Calculated properties

Task: estimate the PBE+D3(BJ) result for a sheet of In8Se5S3 [Cm] (2 layers).
Answer: mean nearest-neighbour (NN) spacing 2.586 Å, thickness between the outermost atoms 13.72 Å and average spacing between neighboring layers 8.251 Å

Task: estimate the PBEsol result for the (110) surface plane of orthorhombic CsLi2Cl3 [#63] (7.3 Å film).
Answer: mean nearest-neighbour (NN) spacing 2.490 Å, geometric slab thickness excluding atomic radii 5.937 Å and shortest interatomic distance 2.259 Å

Task: estimate the PBEsol result for the (11-20) surface plane of hexagonal LaRu3SiSb [#187] (8.6 Å film).
Answer: mean nearest-neighbour (NN) spacing 2.574 Å, geometric slab thickness excluding atomic radii 8.023 Å and shortest interatomic distance 2.361 Å

Q: What does PBE+D3(BJ) give for an ultrathin sheet of ordered PtSe0.25S1.25Te0.5?
A: The mean nearest-neighbour (NN) spacing is 2.472 Å, the thickness between the outermost atoms is 7.713 Å, the cell length a is 3.702 Å, the unit-cell edge length b is 6.409 Å, the average nearest-neighbor distance around Se (CN = 3) is 2.510 Å and the average nearest-neighbor distance around S (CN = 3) is 2.447 Å.